Computed values

Within RPBE on rescaled r2SCAN geometries, a freestanding 0.63 nm (110) film of ruthenium monoaluminide (space group Pm3̄m) (3 atomic layers, with 7.9 O atoms/nm² adsorbed in an ordered layer on the top face, 300 K, current along [1-10]) (remark: not checked against measurements; functionals differ widely on its moments) is found to have a ballistic conductance per width (Fermi level shifted by -0.2 eV) of 6.68 G₀/nm, a ballistic conductance per width (Fermi level shifted by -0.1 eV) of 6.95 G₀/nm, a ballistic conductance per width (Fermi level shifted by +0.1 eV) of 5.96 G₀/nm and a ballistic conductance per width (Fermi level shifted by +0.2 eV) of 5.00 G₀/nm.